gaseous AuCl(PF3) / PBE0-D3(BJ) / d(Au-Cl), centre to ligand: 2.233 Å / d(Au-P), centre to ligand: 2.162 Å / partial charge on the central Au from IAO population analysis: 0.38 e / Bader charge of the central Au atom: 0.19 e
α-gallium nitride, As on the Ga site, charge +1, spin 1/2, about C3v symmetry, nucleus: Ga with 4 N at 1.93 to 2.01 Å, 3.86 Å from the atom with the most spin, mean of 6 alike / PBEsol on HSE06 geometries (remark: this charge is never the stable one; the isotropic part lacks core polarization) / gallium-69 contact hyperfine constant: -4.13 MHz / Ga-69 dipolar hyperfine constant A_dip (A∥ = A_iso + 2A_dip): 0.37 MHz
unsaturated bond on a Ga atom bonded to three N atoms, close to the interface of SiO2 on the polar faces of GaN, 0.7 Å into the GaN from interface 1, the Ga face, (0001), of GaN against SiO2, total charge 0, reaction: among the atoms of Ga• + HCl, a step that breaks O-H and forms Ga-Cl / RPBE (remark: one path at one site in one model; a more direct path may be much lower; a doubtful saddle; no saddle lies above both ends; not checked against measurements) / forward barrier height: 1.04 eV
STHs (O-O peroxide defect, q = +2) in a-Ga-Zn-O (Ga/Zn = 5/1), on atoms within a few Å of an O site at the top of the valence band, originally bonded to Ga at 1.90 Å, Ga at 1.90 Å, Zn at 2.07 Å, Ga at 2.29 Å / HISS (remark: a learned potential made the glass; not checked against measurements, and a related check on crystals missed; a single hole may be bound too weakly; one site in one model) / effective U parameter (correlation energy): -1.10 eV